First-principles data

Crystal & Symmetry & Case & Method & Result \\
\hline
WTi$_{2}$MgPb$_{4}$O$_{12}$ & I4/mmm, #139 & - & PET-MAD corrected by r2SCAN & mean linear thermal expansion from 300 K to 1200 K in dynamics under a potential corrected by DFT 12.4 10⁻⁶/K; size of the mean linear thermal expansion from 300 to 1200 K 12.4 10⁻⁶/K \\
Ti$_{3}$SrBa$_{2}$O$_{9}$ & Cmm2, #35 & - & PET-MAD corrected by r2SCAN & mean linear thermal expansion from 300 K to 1200 K in dynamics under a potential corrected by DFT 13.4 10⁻⁶/K; size of the mean linear thermal expansion from 300 to 1200 K 13.4 10⁻⁶/K; largest less least expansion among the cell's axes, from 300 K to 1200 K, in dynamics under a potential corrected by DFT 4.8 10⁻⁶/K \\
GaLiSi$_{2}$O$_{6}$ & Pma2, #28 & temperature: 1200 & PET-MAD corrected by r2SCAN & mean linear thermal expansion from 300 K to 1200 K in dynamics under a potential corrected by DFT 1.5 10⁻⁶/K; largest less least expansion among the cell's axes, from 300 K to 1200 K, in dynamics under a potential corrected by DFT 7.6 10⁻⁶/K; size of the mean linear thermal expansion from 300 to 1200 K 1.5 10⁻⁶/K \\
CuScW2O8 & P-1 & temperature: 1200 & PET-MAD corrected by r2SCAN & mean linear thermal expansion from 300 K to 1200 K in dynamics under a potential corrected by DFT 9.5 10⁻⁶/K; largest less least expansion among the cell's axes, from 300 K to 1200 K, in dynamics under a potential corrected by DFT 15.2 10⁻⁶/K; size of the mean linear thermal expansion from 300 to 1200 K 9.5 10⁻⁶/K \\
AlPO$_{4}$ (aluminium orthophosphate) & P3$_{1}$, #144 & temperature: 1200 & PET-MAD corrected by r2SCAN & mean linear thermal expansion from 300 K to 1200 K in dynamics under a potential corrected by DFT -4.0 10⁻⁶/K; largest less least expansion among the cell's axes, from 300 K to 1200 K, in dynamics under a potential corrected by DFT 2.0 10⁻⁶/K; size of the mean linear thermal expansion from 300 to 1200 K 4.0 10⁻⁶/K \\
YLaSi$_{2}$O$_{7}$ & C2, #5 & temperature: 1200 & PET-MAD corrected by r2SCAN & mean linear thermal expansion from 300 K to 1200 K in dynamics under a potential corrected by DFT 4.8 10⁻⁶/K; largest less least expansion among the cell's axes, from 300 K to 1200 K, in dynamics under a potential corrected by DFT 3.0 10⁻⁶/K; size of the mean linear thermal expansion from 300 to 1200 K 4.8 10⁻⁶/K \\
CsTa3O6(SeO3)2 & P-3m1 & - & PET-MAD corrected by r2SCAN & mean linear thermal expansion from 300 K to 1200 K in dynamics under a potential corrected by DFT 14.1 10⁻⁶/K; size of the mean linear thermal expansion from 300 to 1200 K 14.1 10⁻⁶/K; largest less least expansion among the cell's axes, from 300 K to 1200 K, in dynamics under a potential corrected by DFT 32.6 10⁻⁶/K \\
zircon-type samarium orthoarsenate & - & temperature: 1200 & PET-OMat corrected by r2SCAN, by classical dynamics & mean linear thermal expansion from 300 K to 1200 K in dynamics under a potential corrected by DFT 6.2 10⁻⁶/K \\